DFT results

| Crystal | Symmetry | Theory | Result |
|---|---|---|---|
| rhombohedral CuCo4Ti3 | #166 | r²SCAN | average volume per atom 12 Å³/atom |
| gudmundite (FeSbS) | - | rev-vdW-DF2 | formation energy -0.4 eV per atom |